First-principles data

When a neutral Sn-on-Te antisite (site 1 of 3) in SnPtS2Te2 [Cm, monoclinic] (24 atoms per supercell, pure elements as reference) is calculated with revTPSS (remark: doubtful: it includes the strain energy of another functional's geometry), the formation energy is 0.23 eV.
We ran AM05 on a neutral Ag-on-Sc antisite in ScAgO2 [P63/mmc, hexagonal] (32 atoms per supercell, pure elements as reference) (remark: doubtful: it includes the strain energy of another functional's geometry) and found that its formation energy is 9.49 eV.
We ran PET-OMat-S (machine-learned potential) on the neutral Ni vacancy in CoNiSi [F-43m, cubic] (24 atoms per supercell, pure elements as reference) and found that its formation energy is -0.75 eV.
We ran r²SCAN on the neutral Tl vacancy in TlAlF4 [I4/mcm, tetragonal] (24 atoms per supercell, pure elements as reference) (remark: doubtful: it includes the strain energy of another functional's geometry) and found that its formation energy is 3.31 eV.
We ran SevenNet-0+D3(BJ) (machine-learned potential) on a neutral native N interstitial in cubic Hf3N4 [I-43d, cubic] (28-atom host supercell, N-rich regime) and found that its formation energy is 2.94 eV.
When the neutral O vacancy (next to 2 Al and 1 Ta) in alumotantite (AlTaO4) (48 atoms per supercell, pure elements as reference) is calculated with GGA-PBEsol, the formation energy is 6.80 eV.
When a neutral Al-on-Cu antisite in RhCuAl4 [I422, tetragonal] (24 atoms per supercell, pure elements as reference) is calculated with PET-OMat-S (machine-learned potential), the formation energy is 0.53 eV.
When a neutral O interstitial in pyrite-type CdSe2 [Pa-3] (24-atom cell, Se-rich) is calculated with SevenNet-l3i5 (machine-learned potential), the formation energy is -0.45 eV.